| crystal | space group | case | method | result |
|---|---|---|---|---|
| B19 TiPt | Pmma | - | r2SCAN meta-GGA | electronic DOS in a window of about ±0.2 eV centered on the Fermi energy 0.837 states/eV per atom; mean Fermi speed 3.803 10⁵ m/s |
| TiFe | Pm-3m | - | DFT (PBEsol) | electronic DOS in a window of about ±0.2 eV centered on the Fermi energy 0.311 states/eV per atom; mean Fermi speed 4.054 10⁵ m/s |
| ZrVWC2(11-20) surface | R3m | 6.2 Å thick film | DFT (PBEsol) | electronic DOS in a window of about ±0.2 eV centered on the Fermi energy 0.763 states/eV per atom |
| TiMo(100) surface | Cmmm | 9.5 Å thick film | DFT-LDA | electronic DOS in a window of about ±0.2 eV centered on the Fermi energy 1.346 states/eV per atom |